Nb3SnH in P4_2/mmc, no. 131, element: H | r2SCAN | calculated band gap with all the H removed: 0.00 eV